MACE-MPA-0 (machine-learned potential) gives monoclinic Zn4Mg2SSe2Te3 (Pm, monoclinic) a volume per atom of 27.3 Å3/atom.